Task: estimate the PBEsol result for Y<sub>3</sub>MgPt<sub>4</sub>Sb<sub>4</sub> in P-43m.
Answer: heat of formation -1.08 eV per atom

Q: What does LDA give for CaYS2 in R-3m?
A: The DOS near E<sub>F</sub> (about ±0.2 eV) is 0.321 states/eV per atom and the Fermi velocity averaged over the Fermi surface is 6.894 10⁵ m/s.